aqueous-phase SiH(OSiH3)2-OSiH3, reactant, before attack at the bond written as a dash by ωB97M-V/SMD//B3LYP-D4 -> Wiberg bond index (WBI) for the Si-O bond to the departing group 0.73, partial charge on the central Si from IAO population analysis 1.69 e, IAO atomic charge on the departing O atom -1.02 e, HOMO energy -10.949 eV, energy of the lowest unoccupied molecular orbital (which may be diffuse) 0.882 eV
second transition state in the aqueous cleavage of the Si-O bond of Si(OH)2-O in the ring Si(OH)2O(Si(OH)2O)2 (a cluster model of strained SiO2) by HF2⁻, 3 further explicit waters, etchant at 1 mol/L, associative path; at this point: Si-O breaks and H transfer by ωB97M-V/SMD//B3LYP-D4 -> Wiberg bond index (WBI) for the Si-O bond to the departing group 0.35, partial charge on the central Si from IAO population analysis 1.93 e, IAO atomic charge on the departing O atom -0.92 e
the second transition state in the aqueous cleavage of the Si-O bond of Si(OH)3-OH by HF with HCl, 3 further explicit waters, etchant at 1 mol/L, its parts already together, associative path; at this point: 2 H transfers by ωB97M-V/SMD//B3LYP-D4 -> Wiberg bond index (WBI) for the Si-O bond to the departing group 0.72, partial charge on the central Si from IAO population analysis 1.93 e, IAO atomic charge on the departing O atom -0.92 e
the first transition state in the aqueous cleavage of the Si-O bond of SiF3-OH by OH⁻, 3 further explicit waters, etchant at 1 mol/L, associative path; at this point: Si-O forms and 2 H transfers by ωB97M-V/SMD//B3LYP-D4 -> Wiberg bond index (WBI) for the Si-O bond to the departing group 0.91, partial charge on the central Si from IAO population analysis 2.00 e, IAO atomic charge on the departing O atom -1.05 e, Wiberg bond index (WBI) for the incipient Si–O bond 0.34
third transition state in the aqueous cleavage of the Si-O bond of SiF3-OH by H3PO4, 3 further explicit waters, etchant at 1 mol/L, associative path; at this point: H transfer by ωB97M-V/SMD//B3LYP-D4 -> Wiberg bond index (WBI) for the Si-O bond to the departing group 0.51, partial charge on the central Si from IAO population analysis 1.97 e, IAO atomic charge on the departing O atom -0.79 e
second intermediate in the aqueous cleavage of the Si-O bond of SiF3-OSi(OH)F2 (a cluster model of SiO2) by water, 3 further explicit waters, in pure water, associative path; at this point: adduct by ωB97M-V/SMD//B3LYP-D4 -> Wiberg bond index (WBI) for the Si-O bond to the departing group 0.64, partial charge on the central Si from IAO population analysis 2.02 e, IAO atomic charge on the departing O atom -1.03 e
the first intermediate in the aqueous cleavage of the Si-O bond of Si(OH)2F-OSiH3 (a cluster model of SiO2) by water (helped by H2SO4), 3 further explicit waters, etchant at 1 mol/L, its parts already together, associative path; at this point: adduct by ωB97M-V/SMD//B3LYP-D4 -> Wiberg bond index (WBI) for the Si-O bond to the departing group 0.70, partial charge on the central Si from IAO population analysis 1.94 e, IAO atomic charge on the departing O atom -1.02 e
second transition state in the aqueous cleavage of the Si-O bond of Si(OH)F2-OSiH3 (a cluster model of SiO2) by acetic acid, 3 further explicit waters, etchant at 1 mol/L, associative path; at this point: Si-O breaks and 2 H transfers by ωB97M-V/SMD//B3LYP-D4 -> Wiberg bond index (WBI) for the Si-O bond to the departing group 0.21, partial charge on the central Si from IAO population analysis 2.02 e, IAO atomic charge on the departing O atom -0.88 e